Within hybrid DFT (HSE06), the barium strontium uranium oxide Ba2SrUO6 [P21/c] (carriers: electrons) (remark: or more) is found to have an electron effective mass m* along the axis of smallest mass (HSE06 hybrid functional, spin-orbit effects excluded) of 50 m₀ and a maximum eigenvalue of the non-SOC HSE06 electron effective mass tensor of 50 m₀.